Calculated properties

crystal & space group & system & theory & remark & result \\
\hline
YCuSi & P4/nmm, #129 & - & HSE12 & - & density of states N(E) averaged over approximately E$_F$ ± 0.2 eV 0.204 states/eV per atom \\
Cs$_2$AuRhCl$_6$ & Fm$\bar{3}$m, #225 & - & r2SCAN & - & formation enthalpy -1.29 eV per atom \\
Cs$_2$AlGaS$_4$ & C2, #5 & - & LDA & - & formation enthalpy -1.27 eV per atom \\
IrMn$_7$ & Fm$\bar{3}$m, #225 & +1% uniaxial strain along [001] & MVS & doubtful: the cells may be in different spin or electronic states, so their differences needn't come from the stated change & density of states N(E) averaged over approximately E$_F$ ± 0.2 eV 1.384 states/eV per atom; spin polarization around the Fermi energy 16.23 %; largest single-site spin moment (m$_{max}$) 2.015 μB \\
Ca$_2$Co$_2$Cu & Immm, #71 & - & SevenNet-l3i5 (machine-learned potential) & doubtful: it relaxed to a cell whose proportions differ from the given one's by over 8%; without LO-TO splitting & maximum zone-center phonon frequency (no LO-TO splitting) 237 cm^-1 \\
CoAsO$_4$ & Pnc2, #30 & - & r2SCAN & - & calculated band gap 1.09 eV \\
TiNbSb & P4/nmm, #129 & - & HSE06 & - & cell volume per atom 18.3 Å3/atom \\
HI & Fm$\bar{3}$m, #225 & at 1.5 GPa & rev-vdW-DF2 & - & density of states N(E) averaged over approximately E$_F$ ± 0.2 eV 0.565 states/eV per atom; mean Fermi velocity ⟨v$_F$⟩ 5.551 10⁵ m/s \\
B4NP2As & P3m1 & - & r2SCAN & - & unit-cell parameter a 3.113 Å; lattice parameter c 10.28 Å; density 3.735 g cm⁻³; average nearest-neighbor distance ⟨d$_{NN}$⟩ 1.837 Å; shortest P–neighbor distance in the first coordination shell 1.917 Å; maximum first-shell bond length around phosphorus 1.979 Å \\
Hf$_3$Zr$_3$PtSb$_2$ & P$\bar{6}$2m, #189 & +2% biaxial strain in the (0001) plane & r2SCAN & - & strain perpendicular to the (0001) plane -1.732 % \\
KTl$_2$TaSe$_4$ & I$\bar{4}$2m, #121 & on the lattice of RbTl2TaSe4 & r2SCAN & - & calculated direct band gap 2.649 eV \\
Pt$_2$Ni$_3$B$_2$ & C2/m, #12 & - & r2SCAN & - & cell volume per atom 10.5 Å3/atom \\
PbGe$_4$SiN$_8$ & I$\bar{4}$, #82 & - & PET-OMat-S (machine-learned potential) & - & cell volume per atom 12.3 Å3/atom \\
Pt7Ni & Fm-3m & -3% uniaxial strain along [111] & LDA & - & density of states N(E) averaged over approximately E$_F$ ± 0.2 eV 1.665 states/eV per atom; spin polarization around the Fermi energy -22.41 %; largest single-site spin moment (m$_{max}$) 0.798 μB \\
Cu$_3$ZnTe$_4$ & P$\bar{4}$3m, #215 & - & r2SCAN & - & unit-cell parameter a 5.773 Å; density 6.616 g cm⁻³; average nearest-neighbor distance ⟨d$_{NN}$⟩ 2.589 Å \\
AgSnBi & P4/nmm, #129 & - & HSE06 & - & density of states N(E) averaged over approximately E$_F$ ± 0.4 eV 0.451 states/eV per atom \\
Pd$_2$ZrPb$_3$ & Fmm2, #42 & - & PET-OMAD-S (machine-learned potential) & - & bulk elastic modulus 90 GPa \\
Co$_3$Pt$_2$ & P$\bar{3}$m1, #164 & +0.75% biaxial strain in the (0001) plane & PBEsol+SOC & - & magnetic moment 1.08 Bohr magnetons per atom \\
ZnMnAsO & P4/nmm, #129 & spins parallel & WC & - & largest single-site spin moment (m$_{max}$) 3.653 μB \\
WMo$_2$S$_2$Se$_4$ & Cm, #8 & - & rev-vdW-DF2 & - & cell volume per atom 19.7 Å3/atom \\
Au$_4$Pb & I4/m, #87 & - & PET-OMAD-S (machine-learned potential) & - & C44 43.87 GPa; Poisson's ratio (Hill) 0.419; polycrystalline longitudinal sound velocity 2.794 km s⁻¹; v$_t$ (polycrystal) 1.042 km s⁻¹; Debye temperature Θ$_D$ from the average sound velocity 131.2 K \\
MgHgS$_2$ & P2$_1$/m, #11 & - & HSEsol & - & calculated direct band gap 2.113 eV; harmonic mean of the directional hole effective masses 0.480 m0 \\
Ca2ZnS3 & P-3m1 & - & MACE-MPA-0 (machine-learned potential) & - & cell volume per atom 21.0 Å3/atom \\
Zr$_2$NiRu & Pmc2$_1$, #26 & - & optB88-vdW & doubtful: it includes the strain energy of another functional's geometry & formation enthalpy -0.52 eV per atom \\